Calculated properties

Within the RPA on parting layers (on PBEsol's orbitals, with r2SCAN+rVV10's spacing and relaxation), SiTe (silicon monotelluride) (Cmc21) is found to have a RPA exfoliation energy of 17.5 meV/Å^2.
AsO3Tl (R-3) was studied in the RPA on parting layers (on PBEsol's orbitals, with r2SCAN+rVV10's spacing and relaxation), where its RPA exfoliation energy equals 6.5 meV/Å^2.
Within the RPA on parting layers (on PBEsol's orbitals, with optB86b-vdW's spacing and relaxation), ZrMo2O8 (P-3m1) is found to have a RPA exfoliation energy of 23.7 meV/Å^2.
orthorhombic caustic soda was studied in the RPA on parting layers (on PBEsol's orbitals, with r2SCAN's spacing and relaxation), where its RPA exfoliation energy equals 7.9 meV/Å^2.